Calculated properties

[r²SCAN+rVV10] TlAgTe [Pnma], (001) surface, ending in Tl over Te: outward displacement of the outermost Tl atoms relative to the slab centre = -0.28 angstrom
[r²SCAN+rVV10] Re6Se7I4 [R3c, No. 161]: mean atomic volume = 29 Å³ per atom